DFT results

LDA gives InGaAl₂N₄ (indium gallium aluminum nitride) [Ama2, No. 40] (remark: doubtful: it includes the strain energy of another functional's geometry) an energy relative to the I4̄ ordering of 1.899 meV atom⁻¹.

PW91 predicts that NaLiGa₂Te₄ (sodium lithium gallium telluride) [P4̄2₁m, No. 113] (remark: doubtful: it includes the strain energy of another functional's geometry) has an energy relative to the I4̄ ordering of 106.4 meV atom⁻¹.

PET-OMat-S (machine-learned potential) predicts that In₂GaAlN₄ (indium gallium aluminum nitride) [Fmm2, No. 42] has an energy relative to the I4̄ ordering of 31.34 meV atom⁻¹.

PET-OMAD-S+D3(BJ) (machine-learned potential) gives Ga₄NPAs₂ [Ama2, No. 40] an energy relative to the I4̄ ordering of 3.357 meV atom⁻¹.

PBEsol gives ZnGa₂S₄ (zinc gallium sulfide) [Aem2, No. 39] an energy relative to the I4̄ ordering of 13.69 meV atom⁻¹.

LDA predicts that CdZnSn2Sb4 [Fmm2] (remark: doubtful: it includes the strain energy of another functional's geometry) has an energy relative to the I4̄ ordering of 3.334 meV atom⁻¹.

PBE predicts that CuAlSiSe₄ [Ama2, No. 40] has an energy relative to the I4̄ ordering of 131.8 meV atom⁻¹.

LAK gives LiMnPO₄ [P4̄2c, No. 112] (remark: doubtful: it includes the strain energy of another functional's geometry) an energy relative to the I4̄ ordering of 5.924 meV atom⁻¹.